1. AlFeLa2O6 (R-3): DFT (PBE) largest atomic spin magnetic moment 3.888 μB
2. CuAu-type BiLi, at 2 GPa: DFT (PBE) average volume per atom 23 Å³ per atom
3. HfSnCu2O4 (Cm), on the lattice of Cu2SnGeO4: LDA+U electronic density of states near the Fermi level (within about 0.2 eV) 0.162 states/eV per atom
4. V2Zn2FeO8 (Cmce): PBE+U average volume per atom 12 Å³ per atom